Simulation summary

Boltzmann equation in r2SCAN run on orthorhombic Co3 Lu1 O6 [No. 62] finished: coherence fraction κC/(κP + κC) at 300 K from r2SCAN BTE calculations = 6 %, r2SCAN Boltzmann-equation mean phonon linewidth relative to frequency at 300 K = 0.7 %
Boltzmann equation in r2SCAN run on tetragonal B1 Li1 O4 Si1 [No. 82] finished: coherence fraction κC/(κP + κC) at 300 K from r2SCAN BTE calculations = 1 %, direction-averaged lattice contribution to the thermal conductivity at 300 K from Boltzmann transport theory at the r2SCAN level = 27.95 W/m-K, r2SCAN anisotropy ratio (max/min) of the lattice thermal conductivity κL at 300 K = 1.1, lowest directional κL at 300 K (r2SCAN) = 26.97 W/m-K, average frequency-normalised phonon broadening at 300 K at the r2SCAN level = 0.8 %
Boltzmann equation in r2SCAN run on Sc2O3 [R-3c] finished: coherence fraction κC/(κP + κC) at 300 K from r2SCAN BTE calculations = 3 %, mean phonon thermal conductivity at 300 K calculated with the r2SCAN functional = 15.5 W/m-K, ratio of maximum to minimum directional lattice thermal conductivity at 300 K from the Boltzmann transport equation with the r2SCAN functional = 1.00, 300 K lattice thermal conductivity (LTC) in the lowest-κ direction from r2SCAN Boltzmann transport calculations = 15.52 W/m-K, r2SCAN Boltzmann-equation mean phonon linewidth relative to frequency at 300 K = 1.4 % [experiment: Sc2O3 (Ia-3): thermal conductivity 16.5 W/(m K) (single crystal)]
Boltzmann equation in r2SCAN run on gamma0-Li2MgSiO4 finished: coherence fraction κC/(κP + κC) at 300 K from r2SCAN BTE calculations = 6 %, mean phonon thermal conductivity at 300 K calculated with the r2SCAN functional = 10.73 W/m-K, ratio of maximum to minimum directional lattice thermal conductivity at 300 K from the Boltzmann transport equation with the r2SCAN functional = 1.19, 300 K lattice thermal conductivity (LTC) in the lowest-κ direction from r2SCAN Boltzmann transport calculations = 9.56 W/m-K, r2SCAN Boltzmann-equation mean phonon linewidth relative to frequency at 300 K = 1.6 %
Boltzmann equation in r2SCAN run on hexagonal Nb3 S6 Sb1 [No. 193] finished: coherence fraction κC/(κP + κC) at 300 K from r2SCAN BTE calculations = 2 %, direction-averaged lattice contribution to the thermal conductivity at 300 K from Boltzmann transport theory at the r2SCAN level = 7.04 W/m-K
DFT (r2SCAN) run on Li7TaO6 [R3] finished: coherence fraction κC/(κP + κC) at 300 K from r2SCAN BTE calculations = 20 %, ratio of maximum to minimum directional lattice thermal conductivity at 300 K from the Boltzmann transport equation with the r2SCAN functional = 1.38, 300 K lattice thermal conductivity (LTC) in the lowest-κ direction from r2SCAN Boltzmann transport calculations = 3.27 W/m-K, r2SCAN Boltzmann-equation mean phonon linewidth relative to frequency at 300 K = 4.5 %, phonon thermal conductivity κph in the direction where it is highest, from the Boltzmann equation with r2SCAN at 300 K = 4.52 W/m-K, MFP below which phonons contribute 50% of κ_lat at 300 K (r²SCAN, BTE) = 23.9 nm
DFT (r2SCAN) run on LiCaGaN2 [P21/c] finished: coherence fraction κC/(κP + κC) at 300 K from r2SCAN BTE calculations = 5 %, ratio of maximum to minimum directional lattice thermal conductivity at 300 K from the Boltzmann transport equation with the r2SCAN functional = 1.35, 300 K lattice thermal conductivity (LTC) in the lowest-κ direction from r2SCAN Boltzmann transport calculations = 7.15 W/m-K, r2SCAN Boltzmann-equation mean phonon linewidth relative to frequency at 300 K = 1.7 %, phonon thermal conductivity κph in the direction where it is highest, from the Boltzmann equation with r2SCAN at 300 K = 9.63 W/m-K, MFP below which phonons contribute 50% of κ_lat at 300 K (r²SCAN, BTE) = 60.5 nm
DFT (r2SCAN) run on alpha-AlF3 finished: coherence fraction κC/(κP + κC) at 300 K from r2SCAN BTE calculations = 3 %, r2SCAN anisotropy ratio (max/min) of the lattice thermal conductivity κL at 300 K = 1.4, lowest directional κL at 300 K (r2SCAN) = 18.18 W/m-K, average frequency-normalised phonon broadening at 300 K at the r2SCAN level = 1.0 %, phonon thermal conductivity κph in the direction where it is highest, from the Boltzmann equation with r2SCAN at 300 K = 25.54 W/m-K, MFP below which phonons contribute 50% of κ_lat at 300 K (r²SCAN, BTE) = 12.6 nm